First-principles data

[RPA on r2SCAN's orbitals] additional silver atom in the amorphous HfSiO4 matrix, net charge +1, mean of the cells (remark: not checked against measurements; a learned potential made the glass; from 1 of 3 cells): correction to the r2SCAN barrier for migrating 10 Å from the lowest-energy site = 0.11 eV